Calculated properties

Task: estimate the ωB97X-D3(BJ) (ωB97X-V for some structures) result for the gas-phase abstraction reaction between Ru(CH2CHCHCH2)(PhEt) and O yielding Ru(cyclo[C(CHCH3)CHCHCHCHCH])(CH2CHCHCH2) plus OH (PhEt: ethylbenzene).
Answer: Δ‡S at 298 K and 1 bar (triplet path, vs. separated reactants) -108.3 J/(mol K) and ΔZPE‡ relative to separated reactants (triplet path) -16.1 kJ mol⁻¹

Q: What does ωB97X-D3(BJ) give for the gas-phase conversion of Hf(OH)3I to Hf(OH)4 via protonolysis by H2O with release of HI?
A: The entropy of activation at 298 K and 1 bar (singlet pathway, from separated reactants) is -140.7 J/(mol K) and the ZPE contribution to ΔH‡ relative to the separated reactants on the singlet surface is -9.2 kJ mol⁻¹.

Task: estimate the ωB97X-D3(BJ) result for the gas-phase protolysis WO2Cl2 + CH3C(O)OH → WO2(CH3C(O)O)Cl + HCl.
Answer: entropy of activation at 298 K and 1 bar (singlet pathway, from separated reactants) -170.6 J/(mol K) and ZPE contribution to ΔH‡ relative to the separated reactants on the singlet surface -6.9 kJ mol⁻¹

Q: What does ωB97X-D3(BJ) give for the gas-phase protolysis Pt(CH3)(cod)Cl + HCl → Pt(cod)Cl2 + CH4 (cod: 1,5-cyclooctadiene)?
A: The entropy of activation at 298 K and 1 bar (singlet pathway, from separated reactants) is -153.8 J/(mol K) and the ZPE contribution to ΔH‡ relative to the separated reactants on the singlet surface is 1.4 kJ mol⁻¹.